Computed values

Task: estimate the rev-vdW-DF2//r2SCAN+rVV10 result for tricarbonyl(trimethylenemethane)ruthenium adsorbed on a full inhibitor layer of trimethoxy(propyl)silane (bound by Si(nPr)(OMe)3 + H* → SiC5H13O2* + CH4O; 1.6 per nm²) on amorphous Ta₂O₅ with 4.7 OH per 100 Å² of surface (surface cell area 1.27 nm²) (remark: not checked against measurements; one patch of a glass that a learned potential made; the slab has a lower form).
Answer: ΔE_ads for the molecularly adsorbed state (negative = stable) -0.62 eV

Q: What does rev-vdW-DF2 give for SiH₂Br₂ bound to the Si-terminated (210) face of HfSi (unit cell with b < c < a) (remark: this method missed its lab check; some starts fell apart, so it may be short-lived)?
A: The surface binding energy of the adsorbate, E_b (negative if bound) is -2.04 eV and the E_f [HBr(g)/SiH₄(g)/H₂(g) reference] is -3.56 eV.

Q: What does HSE06 on r2SCAN geometries give for Mn substituting for Ga at the Ga core of a 30° Shockley partial in gallium(III) arsenide (GaAs) (F-43m, No. 216) (Burgers vector 1/6⟨112⟩, line along ⟨110⟩, glide plane (111), core structure: glide set, with its core atoms paired along the line, one defect per 16.0 Å of line) (remark: not checked against measurements)?
A: The ground-state charge of the core-segregated defect with E_F at the middle of the band gap is -1 e, the lowest-formation-energy charge state in the bulk crystal, E_F at midgap is -1 e and the 0/-1 charge-state transition energy in the bulk crystal, away from the dislocation, referenced to the bulk valence band edge is 0.09 eV.

Task: estimate the LC-ωPBE-D3(BJ)/SMD//B3LYP-D4 result for HF attack on a GeH₂(SiH₃)-OH cluster representing SiGe with Ge–O bond rupture in aqueous medium (3 additional explicit H₂O, etchant at 1 mol L⁻¹, associative reaction path) (remark: this method missed its lab check; the change with temperature is unreliable).
Answer: log10 of the pseudo-first-order Eyring rate constant per bond in s⁻¹ at 80 °C and 1 mol/L etchant 2.2

Q: What does transition-state theory with Eckart tunneling on ωB97M-V//ωB97X-D3(BJ) give for the gas-phase protolysis InF3 + HCOOH → In(HCOO)F2 + HF (remark: this method missed its lab check on rates; in ωB97M-V at 300 °C it's limited by collisions, so only an upper bound; overstated, as the saddle lies below the reactants)?
A: The common logarithm of the limiting high-pressure reaction probability per collision at 100 °C is 0.0, the common logarithm of the limiting high-pressure reaction probability per collision at 200 °C is 0.0, the common logarithm of the limiting high-pressure reaction probability per collision at 300 °C is 0.0 and the common logarithm of the limiting high-pressure reaction probability per collision at 400 °C is 0.0.

Q: What does r2SCAN give for an O atom (bonded to 2 In, 1 Ga and 1 Zn; to 1 In, 1 Ga and 1 Zn without the defect; 3.11 Å from the defect) at an O vacancy holding one H (charge +1; as H on metal; the missing O was bonded to 2 In and 1 Ga; nearest metals In at 2.0 Å, In at 2.2 Å, Ga at 2.9 Å, Ga at 3.1 Å and Zn at 3.2 Å) in amorphous InGaZnO4 of low density (5.53 g/cm³) (remark: not checked against measurements; a learned potential made the glass; without the cell's charged background, about 0.2 eV higher per unit of positive charge; with the core hole its sign may differ)?
A: The initial-state O 1s core-level binding energy shift relative to the O average in the defect-free film is 0.14 eV and the O 1s binding energy shift in the initial-state approximation, relative to the same atom without the defect is 0.06 eV.

Q: What does PBEsol give for HfO₂:Al (Pca2₁, 6.25% cation-site substitution, 1.56% of O sites vacant for charge balance) ((001) thin film under -1% epitaxial strain, equal biaxial, one Hf₃₀Al₂O₆₃ SQS supercell, single-domain, Cartesian 1 along the longest lattice vector of the polar cell, 3 along +P with fluorite as the zero of polarization) (remark: not checked against measurements)?
A: The piezoelectric stress constant e33 is -0.89 C/m², the piezoelectric stress constant e31 is -1.07 C/m², the piezoelectric stress constant e32 is -1.39 C/m², the piezoelectric stress constant e15 is -0.15 C/m² and the piezoelectric stress constant e24 is 0.93 C/m².

Task: estimate the scalar-relativistic ωB97M-V result for the isolated neutral C–Os diatomic system (lowest electronic state found, head-on collision, vs. center-of-mass energy) (remark: not checked against measurements; lacks spin-orbit coupling, which matters here).
Answer: turning-point distance for a collision energy of 1 eV 1.285 angstrom, turning-point distance for a collision energy of 3 eV 1.251 angstrom, turning-point distance for a collision energy of 10 eV 1.165 angstrom, turning-point distance for a collision energy of 30 eV 1.029 angstrom and turning-point distance for a collision energy of 100 eV 0.836 angstrom

Task: estimate the r2SCAN+rVV10 result for the etch step (*O)(*Si)(*SiH)SiF + HF(g) → (*O)(*Si)SiF2 + *SiH2 (HF breaking the Si-Si dimer bond; O inserted in one of its back bonds) on Si(100)-(2×1) passivated with one H per dimer atom (two per dimer) (1.18 nm² supercell).
Answer: ΔZPE of activation from the adsorbed state -0.11 eV, ZPE correction to the transition-state energy (vs. separated reactants) -0.04 eV, zero-point energy correction to the pre-reaction adsorption energy 0.07 eV and ZPE correction to the reaction energy (separated reactants → product) 0.04 eV

Q: What does rev-vdW-DF2 give for benzotriazole adsorbed on bare β-Mo2N(001) (coverage 0.69 per nm², intact) (remark: the surface is metastable, as it has a lower form)?
A: The shortest adsorbate–surface N–Mo distance is 2.17 angstrom.

Q: What does optB88-vdW//r2SCAN+rVV10 give for the reaction [C2H5O]* + HfCl4 → Cl* + [C2H5O]HfCl3 at a full inhibitor layer of ethanol (bound by EtOH → C2H5O* + ½ H2; 6.7 per nm²) on bare TiN(100) slab (surface cell area 1.78 nm²) (remark: not checked against measurements; in the adsorbed product the ligand only bridges to the surface)?
A: The reaction energy from the separated reactants to the adsorbed products is 0.68 eV.

Task: estimate the LAK on r2SCAN geometries result for an O atom (bonded to 2 In and 1 Ga; 2.54 Å from the defect) at interstitial H (charge -1; as H on metal; nearest metals Zn at 1.7 Å, Zn at 1.8 Å, Zn at 1.9 Å, In at 3.3 Å and In at 3.3 Å) in amorphous In-Ga-Zn-O (In:Ga:Zn = 5:1:3) (remark: such values missed their lab check; a learned potential made the glass; usually not the lowest form at this charge).
Answer: electric quadrupole coupling constant C_Q of the O-17 nucleus 5.00 MHz